Calculated properties

- a-InGaZnO4 model prepared by cooling at 3 K/ps, O atom (bonded to 1 In and 3 Zn at 1.91 to 2.16 Å), defect-free, quenched sample 4: r2SCAN with semicore states (remark: such values missed their lab check; a learned potential made the glass) C_Q(¹⁷O) 1.77 MHz